Simulation summary

| crystal | space group | functional | DOS at the Fermi level [per eV per atom] |
|---|---|---|---|
| SrNiIn6 | P4/mmm | r²SCAN | 0.34 |